Simulation summary

Within HSE06, a neutral In-on-Ag antisite (site 3 of 4) in Ag9ZnIn2 (P4/mmm, No. 123) (supercell size: 24 atoms, reference: pure elements) (remark: doubtful: it includes the strain energy of another functional's geometry) is found to have an E_f of 0.32 eV.